Computed values

Nb3Ir (space group Pm-3n) by r2SCAN → formation energy -0.5 eV/atom
CaB3O3(OH)5·4H2O (space group P2_1/c, no. 14) by RPBE (remark: it relaxed far from the starting structure) → theoretical least direct gap 5.03 eV